First-principles data

| Compound | Case | Functional | Remark | Result |
|---|---|---|---|---|
| baddeleyite-type hafnium oxide | V_O-Al_Hf pair, on the O site with 4 Hf neighbours at a mean 2.20 Å, net spin 0 μB at charge -1 and 1 μB at charge -2 | HISS | the pair isn't bound at some charges; such values missed their lab check | vertical optical transition energy for electron ionization at q = -2 1.15 eV |
| SiH3Cl adsorbed on Si-terminated MnP-type RhSi(011) (axes b < a < c) precovered with 12.6 Si per nm² | 1.58 nm² cell | rev-vdW-DF2 | this method missed its lab check on clean surfaces; the search may have missed a lower arrangement of the layer | E_ads (negative if bound) -0.35 eV |
| a-InGaO (In:Ga = 1:1) | O atom (bonded to 1 In and 2 Ga; 3.12 Å from the defect) at an O vacancy (charge 0; the missing O was bonded to 2 In and 2 Ga; nearest metals In at 2.0 Å, Ga at 2.0 Å, Ga at 2.4 Å, In at 2.9 Å and In at 3.4 Å) | r2SCAN | not checked against measurements; a learned potential made the glass; with the core hole its sign may differ | initial-state contribution to the O 1s binding energy shift from the average over O atoms in the defect-free film 0.32 eV; initial-state O 1s core-level shift (CLS) from the same atom's binding energy in the pristine structure 0.24 eV |
| amorphous HfO2/amorphous InGa3Zn2O8 heterostructure | O atom (bonded to 2 Ga at 1.87 to 1.89 Å and 1 Ti at 2.12 Å; bonded to the added Ti; 4.1 Å into the amorphous InGa3Zn2O8 from the interface) at Ti on Ga's site with added H (charge +2; 2.7 Å into the amorphous InGa3Zn2O8 from the interface) in a stack | HSE06 ΔSCF | atoms' shifts narrowly missed their lab check; one small model of the interface; includes a wider rearrangement of the stack | O 1s chemical shift from the average binding energy in the bulk-like region of the amorphous InGa3Zn2O8 in the absence of the defect -0.16 eV |